At the LAK on r2SCAN geometries level, an O atom (bonded to 1 In, 1 Ga and 1 Zn; 3.16 Å from the defect) at interstitial H (charge -1; as H on metal; nearest metals Zn at 1.6 Å, Zn at 1.7 Å, Ga at 2.5 Å, Ga at 2.8 Å and In at 3.5 Å) in amorphous InGaZnO4 (remark: such values missed their lab check; a learned potential made the glass; usually not the lowest form at this charge; includes a lasting rearrangement of the glass) shows a nuclear quadrupole coupling constant C_Q of ¹⁷O of 5.01 MHz.